Calculated properties

rhombohedral yttrium oxyfluoride, Moᵢ / DD-RSH-CAM (remark: further charges may be stable) / emission width at 300 K (electron capture at charge +3): 0.66 eV
Sr2ZnSi2O7 (P-421m), Nd on Sr's site / r2SCAN with HSE06 band edges (remark: further charges may be stable) / unpaired electrons outside 4f shells (charge +1): 0.00 / unpaired electrons outside 4f shells (charge 0): 1